[detailed balance with unit sticking on optB88-vdW//rev-vdW-DF2] (CH₃)₃CNH₂* on the Mo/N-terminated β-Mo₂N(001) surface (remark: the same calculation in rev-vdW-DF2 missed its lab check on binding energies): log10(k_des/s⁻¹) at 200 °C = 0.2, log10(k_des/s⁻¹) at 300 °C = 3.2, log10(k_des/s⁻¹) at 400 °C = 5.2
[LAK on r²SCAN geometries] amorphous oxide with a metal composition of In:Ga:Zn = 5:1:6, O atom (bonded to 4 In; 3.67 Å from the defect) at interstitial H (charge +1; as a hydroxyl; nearest metals Zn at 2.6 Å, Zn at 2.6 Å, In at 2.6 Å, Zn at 2.8 Å and Zn at 2.8 Å) (remark: such values missed their lab check; a learned potential made the glass; includes a lasting rearrangement of the glass): ¹⁷O quadrupolar coupling constant C_Q = -2.23 MHz
[r2SCAN] melt-quenched amorphous InGaZnO₄ (quench rate 270 K/ps), Zn atom (bonded to 4 O; 2.83 Å from the defect) at interstitial H (charge +1; as a hydroxyl; nearest metals Zn at 2.3 Å, In at 2.5 Å, Zn at 2.8 Å, In at 2.9 Å and Zn at 3.1 Å) (remark: not checked against measurements; a learned potential made the glass; without the cell's charged background, about 0.2 eV higher per unit of positive charge; with the core hole its sign may differ): Zn 1s XPS binding energy shift (initial-state approximation) referenced to the mean of all Zn sites in the defect-free film = 0.29 eV, Zn 1s binding energy shift without final-state effects, relative to the same atom in the absence of the defect = 0.20 eV
[HSE06] regular C-C bond with added F near the interface of SiO2 on the polar faces of 4H-SiC (model 4), interface 1 (SiO₂ on the silicon face, (0001), of 4H-SiC), 1.1 Å into the 4H-SiC (remark: one site in one model; the passivant doesn't stay bonded at the defect; not checked against measurements): passivation reaction energy referenced to F₂ molecules, with the Fermi level at midgap of 4H-SiC (negative = exothermic) = -1.80 eV, passivation reaction energy (negative if exothermic) from HF, releasing 1/2 H2 (Fermi level at mid-gap of 4H-SiC) = 1.10 eV
[RPBE//rev-vdW-DF2] adsorbed CH₂CHOH on Cu(111) (remark: the same calculation in rev-vdW-DF2 missed its lab check): adsorption energy E_ads (negative = bound) = 0.23 eV, formation energy referenced to gas-phase CH₄, H₂O and H₂ = 3.39 eV
[transition-state theory on r²SCAN+rVV10] a-Al₂O₃ with a surface OH coverage of 7.2 per nm², tetrakis(dimethylamido)molybdenum adsorbed on a full inhibitor layer of acetylacetone (enol) (bound by Hacac + OH* → C5H7O2* + H2O; 3.6 per nm²), less one molecule per cell,, 1.11 nm² surface unit cell (remark: not checked against measurements; one patch of a glass that a learned potential made; the slab has a lower form; with estimated vibrations): Arrhenius activation energy of molecular desorption at 250 °C = 0.65 eV, log10(A_des / s⁻¹) for molecular desorption at 250 °C = 18.6, log10 of the molecular desorption rate constant in s⁻¹ at 150 °C = 10.9, log10 of the molecular desorption rate constant in s⁻¹ at 250 °C = 12.4
[r²SCAN+rVV10] H-covered GaN(0001), reaction In(CH3)3(g) + H* → In(CH3)2* + CH4(g) (exchange with a surface group; the molecule's C atom bonds to the surface group's H atom, and the rest of the molecule stays on the surface) at a surface Ga atom, H on three top atoms in four, 1.05 nm² cell (remark: other bonds change too): ΔZPE of the activation barrier, relative to the path's initial state = -0.10 eV, ΔZPE of the transition state relative to the separated reactants = 0.00 eV
[a mean-field microkinetic model on rev-vdW-DF2 (worse than guessing on published processes)] thermal ALD of Ru on Ru(0001) from Ru(cymene)(tmm), then O3, then H2, doses: 10 Pa for 2 s then 100 Pa for 10 s then 100 Pa for 10 s, with 5 s purges, cymene: p-cymene, tmm: trimethylenemethane (remark: this model missed its lab check; the model has no sink for the precursor's carbon, so any that stays limits growth; no sign that the precursor is stable; rests on which adsorbates are assumed to crowd each other; the precursor may go on decomposing, so the real window may end far lower; the film may be impure): maximum ALD window temperature in a 50–400 °C scan = 400 °C
[r2SCAN] amorphous oxide with a metal composition of In:Ga:Zn = 2:3:1, O atom (bonded to 3 In and 1 Zn; 2.88 Å from the defect) at an O vacancy holding two H (charge 0; as two H on metals; the missing O was bonded to 1 In and 2 Ga; nearest metals Ga at 1.8 Å, In at 2.1 Å, Ga at 2.5 Å, Zn at 3.3 Å and Ga at 3.4 Å) (remark: not checked against measurements; a learned potential made the glass; with the core hole its sign may differ): O 1s XPS binding energy shift (initial-state approximation) referenced to the mean of all O sites in the defect-free film = 0.44 eV, O 1s binding energy shift without final-state effects, relative to the same atom in the absence of the defect = -0.12 eV
[LDA] parallel-stacked bilayer MoS₂ in AbA AbA registry, compressed along the stacking direction at 2 GPa, stacking written bottom first, anions in caps (remark: not checked against measurements): generalized stacking fault energy (enthalpy) relative to AbA BcB = 144.00 meV per unit cell, interlayer distance between facing atomic planes = 3.387 angstrom
[HSE06 on r²SCAN geometries] InGaZnO₄ in the R3m structure with 11.1% Si occupancy of the Ga positions (dopant density 1.4×10²¹ cm⁻³), Ga/Zn layer-ordered crystal, periodic neutral dopants, pristine r2SCAN cell, no SOC (remark: this method missed its lab check): calculated change in E_g on adding as many electrons to the undoped host in jellium = -0.130 eV, optical gap widening in a charged cell of the undoped host with as many extra electrons and a uniform positive background = 1.257 eV, optical effective mass of the undoped host with the same number of electrons added in a jellium background = 0.443 m0, bare free-carrier plasmon energy of the impurity-free host with the same number of added electrons in jellium = 2.06 eV
[r2SCAN] wurtzite Al0.67Sc0.33N with Zn on 18.8% of the cation sites and compensating vacancies on 6.25% of the N sites, stress-free, one quasi-random Al23Sc16Zn9N45 cell, uniform polarization reversal through the layered hexagonal structure (remark: not checked against measurements): ΔE_sw (switching barrier) = 49.5 meV per formula unit, E_reversed − E_initial (dopants fixed in place) = 3.9 meV per formula unit
[PBEsol ΔSCF on r²SCAN+rVV10 geometries] bare RuAl(110), surface Al atom (bonded to 6 Ru and 2 Al, and to O of the adsorbate; 0.1 Å above the adsorbate-free surface's top heavy atom) beside intact adsorbed acetylacetone (enol), coverage 1.00 per nm² (remark: its lab check passed, but had no case like this): Al 2p3/2 relative binding energy (substrate line set to zero) = 0.71 eV
[transition-state theory on optB88-vdW//r²SCAN+rVV10] clean Mo(110), reaction MoO2Cl2 → MoOCl2* + O* at a full inhibitor layer of acetylacetone (enol) (bound by Hacac → C5H7O2* + ½ H2; 3.3 per nm²), 1.54 nm² slab cell, gas phase at 10 Pa (remark: not checked against measurements; from a constrained structure, not a true saddle; the adsorbed precursor is ionized, so this holds only at about one per cell; the inhibitors move aside, over an unknown barrier; the top may be a constrained point on the way into the layer; with estimated vibrations): Arrhenius activation energy of the reaction from the adsorbed state at 400 °C = 0.82 eV, base-10 logarithm of the unimolecular rate constant from the adsorbed state in s⁻¹ at 400 °C = 5.7, log10(r_fwd / s⁻¹) per site at 400 °C, reverse reaction neglected = -1.4
[optB88-vdW//r²SCAN+rVV10] bare W(110), tetrakis(dimethylamido)hafnium adsorbed on a full inhibitor layer of chlorotrimethylsilane (bound by SiMe3Cl → SiC3H9* + Cl*; 2.0 per nm²), less one molecule per cell,, 1.48 nm² cell (remark: not checked against measurements; the inhibitors move aside, over an unknown barrier): adsorption energy for molecular (undissociated) adsorption, negative if favourable = -2.23 eV
[r²SCAN ΔSCF on HSE06+D3(BJ) geometries] a-Al₂O₃/ML-WSe₂, W atom (bonded to 6 Se at 2.52 to 2.53 Å; 3.2 Å into the monolayer WSe2 from the interface) in a stack (remark: atoms' shifts narrowly missed their lab check; one small model of the interface): core-level W 4f binding-energy shift (relative to the mean line inside the monolayer WSe2) = 0.01 eV
[r²SCAN on HSE06 geometries] beta-Si3N4 (P63/m), C on Si's site next to interstitial H, charge 0, spin 1/2, about Cs symmetry, nucleus: Si with 4 N at 1.72 to 1.80 Å, 2.93 Å from the atom with the most spin, mean of 2 alike (remark: this charge is never the stable one; the isotropic part lacks core polarization): ²⁹Si a_iso = -41.9 MHz, A_dip(²⁹Si) (A∥ = A_iso + 2A_dip) = -3.08 MHz
[r²SCAN-D4//PBE0-D3(BJ)] gaseous [W(OH)5]2 (remark: a ground state's spin is unsure): E_BS(M_S = 0) − E(S = 1) = -0.4 kJ mol⁻¹
[r²SCAN+rVV10//rev-vdW-DF2] Al(CH3CH(CH2)CH3)2(dmap) adsorbed on Al/Ni-terminated NiAl(110), dmap: 1-dimethylamino-2-propoxide (remark: the same calculation in rev-vdW-DF2 missed its lab check): adsorption energy E_ads (negative = bound) = -1.96 eV, formation energy relative to Al(s), CH₄(g), H₂O(g), NH₃(g) and H₂(g) = 7.24 eV
[ωB97X-D3(BJ)] intermediate in the gas-phase exchange of ligands between TiI₄ and AlCl₃ to give TiClI₃ and AlCl₂I, in the singlet state, with the new bonds and those yet to be cleaved: Ti–I separation for the bond that undergoes scission in the reaction = 2.74 angstrom, Ti-I Mayer bond order (bond broken by the reaction) = 0.77, Al–Cl separation for the bond that undergoes scission in the reaction = 2.21 angstrom, Al-Cl Mayer bond order (bond broken by the reaction) = 0.78, distance between the Ti and Cl atoms that become bonded in the reaction = 2.51 angstrom, Mayer bond index of the Ti-Cl bond that the reaction creates = 0.57
[r²SCAN+SOC] AuCd-type MoPt (remark: not checked against measurements): total Fermi surface area, summed over both spins = 29.8 Å⁻², ⟨v_F⟩ = 5.18 ×10⁵ m/s, DOS at E_F = 0.696 states/(eV atom)
[ωB97M-V//PBE0-D3(BJ)] gas-phase reaction InH2Et → InH + C2H6 (remark: not checked against measurements): ΔH(298 K) of reaction = -25.7 kJ mol⁻¹, Gibbs free energy change of the reaction at 298 K and 1 bar = -59 kJ mol⁻¹, Gibbs free energy change of the reaction at 500 K and 1 bar = -81 kJ mol⁻¹, Gibbs free energy change of the reaction at 700 K and 1 bar = -102 kJ mol⁻¹
[ωB97M-V//ωB97X-D3(BJ)] neutral loss of NH₂ on electron ionization of gaseous RuF₃(NH₂) (products: RuF₃⁺ + NH₂ + 2 e⁻) (remark: not checked against measurements; a ground state's spin is unsure): thermodynamic energy threshold E_thr at 0 K = 12.99 eV
[HSE06 (partly with r²SCAN force constants) + T-matrix and Boltzmann transport] beta-Ga2O3 (C2/m), Ca on Ga's site, octahedral Ga site, charge -1, no free-carrier scattering, 1e20 defects/cm³ (remark: the same calculation in r2SCAN missed its lab check on dopants that give free carriers; the longest shear waves are probably too slow): average phonon-defect scattering rate at 1 THz due to the mass difference only = 0.014 ns⁻¹
[r²SCAN+rVV10] Nb_Ta at the 180° (112̄0) DW in R3c-LiTaO₃, wall of Y type, charge 0, defect at (0.5, 0.5, 0.5) in the non-polar parent phase's rhombohedral cell, coverage of one defect per 81 Å² of wall (remark: not checked against measurements): energy barrier for the domain wall to step through the defect in the easier direction = 0.151 eV, energy barrier for the DW to step through the point defect, hard direction of motion = 0.151 eV, largest overall uphill energy for the domain wall to get past the defect, easier of the two directions = 0.183 eV, ΔE_barrier for the DW to pass the defect, overall, harder direction = 0.183 eV, energy barrier for moving the defect-free domain wall over the same wall area = 0.130 eV
[PBEsol ΔSCF on r²SCAN+rVV10 geometries] TiN(100) (clean surface), C atom (in C2H6N; bonded to 3 H and N; one of 2 alike) of the adsorbed product of the step Hf(NMe2)4 → Hf(NMe2)3* + NMe2*, 0.86 nm⁻² coverage (remark: not checked against measurements; the program warned about the relaxation's electronic state; the product may have lower forms; the hole is probably overscreened in this small cell): BE(C 1s) + Φ(adsorbate-free surface) − BE(C 1s, C bonded to 3 H and N in Hf(NMe2)4 gas) = -2.03 eV
[rev-vdW-DF2] TaCp2 adsorbed on Si-terminated TaSi2(10-12): Bader net charge Q_ads = 0.37 e, change in work function due to adsorption of one adsorbate per 2.04 nm² = -0.60 eV, highest harmonic vibrational frequency of the adsorbate = 3173 cm^-1
[detailed balance with unit sticking on optB88-vdW//rev-vdW-DF2] Al(N(CH3)2)2(Me-amd) adsorbed on Al/Co-terminated CoAl(110), Me-amd: N,N'-dimethylacetamidinate (remark: the same calculation in rev-vdW-DF2 missed its lab check on binding energies): log10(k_des/s⁻¹) at 200 °C = -1.0, log10(k_des/s⁻¹) at 300 °C = 3.0, log10(k_des/s⁻¹) at 400 °C = 5.8
[LC-ωPBE-D3(BJ)/SMD//B3LYP-D4] the aqueous cleavage of the Si-O bond of SiF-O at a corner of the cage Si4O6, whose other corners bear H (a cluster model of SiO2) by OH⁻, 3 further explicit waters, etchant at 1 mol/L, associative path (remark: this method missed its lab check; the change with temperature is unreliable): log10 of the Eyring rate constant per bond (s⁻¹) at 80 °C and 1 M etchant = 5.1
[harmonic transition-state theory on optB88-vdW//rev-vdW-DF2] bond scission in Ta(NH₂)(HF)F* to give Ta(NH₂)F* and HF* on the N-terminated ε-TaN(101̄1) slab (remark: the same calculation in rev-vdW-DF2 missed its lab check on barriers; freeing the products takes more than this barrier; a reactant or product has no intact minimum): log10(k_f/s⁻¹) at 200 °C = 12.1, log10(k_f/s⁻¹) at 300 °C = 12.3, log10(k_f/s⁻¹) at 400 °C = 12.4
[HSE06 (partly with r²SCAN force constants) + T-matrix] diamond cubic Si, Cr_Si defect, charge-neutral, N↑ − N↓ = 2 (remark: not checked against measurements; leaves out scattering by the defect's spin or reorientation; from a small supercell, whose images affect the defect strongly): phonon-scattering resonance frequency f_res = 2.6 THz
[r²SCAN+rVV10] amorphous TiO2, reaction Ti-O + NH3 → Ti-NH2 + H-O of one molecule with one Ti-O bond, at one 1.92 Å bond picked for a low transition state, with the attacked Ti bonded to 5 O, and the leaving O to 3 Ti at angles of 105° and 114° to the bond, in the product (remark: a learned potential made the glass; other bonds change too; the attacked bond doesn't fully break): Bader charge on the attacked Ti atom = 2.32 e, Bader charge on the leaving O atom = -1.31 e, QTAIM charge of the molecule's N atom = -1.33 e, AIM charge on the hydrogen atom being transferred = 0.66 e